We ran r2SCAN on an O atom (bonded to 1 In, 1 Ga and 1 Zn; 2.67 Å from the defect) at an O vacancy (charge +2; the missing O was bonded to 2 In and 2 Zn; nearest metals In at 2.2 Å, In at 2.4 Å, Zn at 2.7 Å, Zn at 2.9 Å and Zn at 3.1 Å) in amorphous phase of InGaZnO$_4$ (270 K/ps quench) (remark: not checked against measurements; a learned potential made the glass; without the cell's charged background, about 0.2 eV higher per unit of positive charge; with the core hole its sign may differ) and found that its O 1s binding energy shift without final-state effects, relative to the O average in the defect-free film is 0.14 eV and its initial-state contribution to the O 1s binding energy shift, referenced to the same atom with no defect present is 0.42 eV.